(111)-oriented MnTi2O4 surface in Fd-3m by r2SCAN meta-GGA → γ_surf 1.30 J/m²
(001)-oriented Ba2Ti3O8 surface in Pmmn by r2SCAN meta-GGA → γ_surf 1.04 J/m²
(101)-oriented FeNiAl2 surface in P4/mmm by r2SCAN meta-GGA → γ_surf 2.35 J/m²
(211)-oriented Sr4As2Te surface in I-42d by r²SCAN+rVV10 (remark: perhaps lowered by a distortion) → γ_surf 0.77 J/m²
(001)-oriented Mg7OsMo16O56 surface in P1 by r2SCAN meta-GGA → γ_surf 0.22 J/m²
(100)-oriented BeGa2Si2O8 surface in I4_1/acd, another termination by r2SCAN meta-GGA (remark: may be polar) → γ_surf 2.30 J/m²
(100)-oriented La3ScO surface in Pm-3m by r²SCAN+rVV10 → γ_surf 1.05 J/m²
FeB-type YPt in Pnma, (210) surface by r2SCAN meta-GGA → γ_surf 1.15 J/m²
ZrWSi in Pnma, (210) surface by r2SCAN meta-GGA → γ_surf 2.30 J/m²
(20-1)-oriented Ca11Al14O32 surface in C2 by r2SCAN meta-GGA (remark: may be polar) → γ_surf 1.30 J/m²
Rb2BeSiO4 in F-43m, (331) surface by r2SCAN meta-GGA → γ_surf 0.53 J/m²
Sc2HfN3 in Immm, (130) surface by r2SCAN meta-GGA → γ_surf 1.53 J/m²
(001)-oriented Sc4Mo12N21 surface in Cm by DFT (PBEsol) → γ_surf 2.03 J/m²
(001)-oriented Ca2Bi2O7 surface in Pnma by r2SCAN meta-GGA (remark: may be polar) → γ_surf 1.06 J/m²
(001)-oriented KSc5Ir4Ag2 surface in P4/mmm by r2SCAN meta-GGA → γ_surf 0.09 J/m²
(311)-oriented TaNb2Re3 surface in Cmmm by r2SCAN meta-GGA → γ_surf 3.25 J/m²
(100)-oriented AgSn3Te4 surface in Pm-3m by r2SCAN meta-GGA → γ_surf 0.22 J/m²
(010)-oriented Zn2AlSiPSe4 surface in C222 by r2SCAN meta-GGA → γ_surf 0.47 J/m²
(10-1)-oriented As2P2S7 surface in P2_1/c by r²SCAN+rVV10 → γ_surf 0.21 J/m²
(102)-oriented Cd2PI surface in I-42d by r2SCAN meta-GGA → γ_surf 0.39 J/m²
Ca9Si4O16(O2) in P2_1, (201) surface plane by r2SCAN meta-GGA → γ_surf 1.17 J/m²
(102)-oriented V3WRe5Al surface in I4/mmm by r2SCAN meta-GGA → γ_surf 3.61 J/m²
(0001)-oriented Ba2CaH6 surface in P-3m1 by r²SCAN+rVV10 → γ_surf 0.58 J/m²
(3-11)-oriented Lu8O11 surface in P-1 by r2SCAN meta-GGA → γ_surf 1.09 J/m²